DFT results

| Compound | Space group | System | Functional | Result |
|---|---|---|---|---|
| Ca6AlCr3Si6O24 | C2/c | - | r2SCAN+U | μ_0M_s 0.082 T |
| ZnRuY2 | P4/mmm | - | r2SCAN | bulk modulus B0 83 GPa |
| MgPd4Zn2Sn | P4/mmm | 119Sn Mössbauer spectrum | r2SCAN | Sn isomer shift δ (vs. CaSnO3 or SnO2) 1.39 mm/s; QS(Sn) -0.11 mm/s; electric field gradient Vzz at Sn 1.29 ×10²¹ V/m²; EFG asymmetry (Sn) 0.00 |
| Fe2Ca9N8 | C2/m | - | r2SCAN shifted to the HSE06 gap | 589 nm refractive index for polarization 13° off the c-axis 2.32; principal refractive index at 589 nm (34° from a) 2.65; refractive index for 589 nm light polarised at an angle of 14° to the b-axis 2.69 |
| CrFeCoO4 | P4_1 | - | r2SCAN+U | nearest-neighbour bond length d(Fe–O) 1.89 angstrom; nearest-neighbour bond length d(Cr–O) 1.97 angstrom; nearest-neighbour bond length d(Co–O) 2.05 angstrom |
| In2Zn3Sc3 | Cmcm | - | r2SCAN | 3d-projected electron count per Sc site in the occupied bands 1.9; mean energy of the filled scandium 3d states measured from the Fermi level -1.33 eV; 3d-projected electron count per Zn site in the occupied bands 9.9; mean energy of the filled zinc 3d states measured from the Fermi level -7.40 eV; 5s-projected electron count per In site in the occupied bands 1.4; mean energy of the filled indium 5s states measured from the Fermi level -5.97 eV |
| InAuMg3 | C2/m | - | r2SCAN | Re(ε) at 633 nm -8.8; imaginary permittivity ε″ at 633 nm 26 |
| Cu6CaO8 | Fm-3m | - | r2SCAN | ε2^inter(3 eV) 6.3; ε2^inter(5 eV) 2.8 |
| ZnRhZr2 | Amm2 | - | r2SCAN | σ_abs/V for a small spherical nanoparticle in water at λ = 400–700 nm 15 μm²/μm³; σ_abs/V for a small spherical nanoparticle in water at λ = 700–1350 nm 4.3 μm²/μm³ |
| SnCuPr | P6_3/mmc | - | r2SCAN | volume 24 Å3/atom |
| Na2CrSb2S6 | C2/m | - | r2SCAN | electric field gradient Vzz at Na -0.40 ×10²¹ V/m²; EFG asymmetry (Na) 0.53; absolute value of eQV_zz/h at the sodium nucleus 1.01 MHz; highest Na NQR frequency 0.531 MHz; electric field gradient Vzz at Cr -2.14 ×10²¹ V/m²; EFG asymmetry (Cr) 0.36 |
| GaTi3C | Pmmm | - | r2SCAN | ρλ figure of merit along the worst transport axis 37.6 ×10⁻¹⁶ Ω m² |